Calculated properties

ωB97M-V//ωB97X-D3(BJ) predicts that the product complex of the gas-phase reaction Hf(N(CH3)2)3Cp + SiH(NH2)3 → HfH(N(CH3)2)3 + Si(NH2)3(cyclo[CHCHCHCHCH]) (singlet; second reactant: a molecular model of a hydride on nitride; surface modeled: silicon nitride) (remark: not checked against measurements) has an enthalpy at 298 K relative to the separated reactants of 60.2 kJ/mol.